compound, space group, case, method, result
YAg2Ga2, I4/mmm, -, revTPSS, heat of formation -0.41 eV atom⁻¹
Ga3ScO6, R-3, -, PBEsol, static dielectric constant ε0 36.1
Fr₂LuAgBr₆, "Fm3̄m, no. 225", "+1.5% uniaxial strain along [110], other dimensions held", r²SCAN, E_strained − E_unstrained 0.920 meV atom⁻¹; longitudinal stress in uniaxial tension (+) or compression (−) 0.536 GPa
Be2Cd2SeS3, Pm, -, WC, heat of formation -0.77 eV atom⁻¹